Simulation summary

Within DFT-PBEsol, FeSe (P63/mmc) (-1.5% uniaxial strain along [1-100]) is found to have an a-axis length of 3.693 Å, a unit-cell edge length c of 4.918 Å, a mass density of 7.624 g/cm^3, a mean nearest-neighbour distance of 2.458 Å, a distance from iron to the closest atom in its first coordination shell of 2.458 Å and a longest Fe–neighbour distance in the first coordination sphere of 2.479 Å. As measured, unstrained FeSe (NiAs type, P63/mmc) has a = 3.617, c = 5.88 Å. As measured, unstrained FeSe (hexagonal, P63/mmc) has a density of 6.7 g/cm³ (298 K). tetragonal ordered Ba0.5Sr0.5ZrO3 (P4/mmm) (+2.4% biaxial strain parallel to (001)) was studied in DFT-PBEsol, where its a-axis length equals 6.028 Å, its unit-cell edge length c equals 4.117 Å, its mass density equals 5.588 g/cm^3, its mean nearest-neighbour distance equals 2.269 Å, its distance from zirconium to the closest atom in its first coordination shell equals 2.058 Å and its longest Zr–neighbour distance in the first coordination sphere equals 2.131 Å. RbPtVF6 (Imma) was studied in PBE+U, where its a-axis length equals 7.312 Å, its cell parameter along the b axis equals 7.839 Å and its unit-cell edge length c equals 10.72 Å. Within DFT-PBEsol, cubic KLaZrNbO6 (F-43m) (under 10 GPa pressure) is found to have an a-axis length of 7.993 Å, a mass density of 5.960 g/cm^3, a mean nearest-neighbour distance of 2.141 Å, a distance from lanthanum to the closest atom in its first coordination shell of 2.826 Å, a longest La–neighbour distance in the first coordination sphere of 2.826 Å and a change in cell volume of -4.795 %.